First-principles data

GaAlAsSb (space group Pmm2) by PBEsol → lattice constant a 4.173 Å, lattice constant b 4.175 Å, lattice constant c 5.905 Å, density 4.735 g/cm³, mean distance to the nearest neighbour 2.524 Å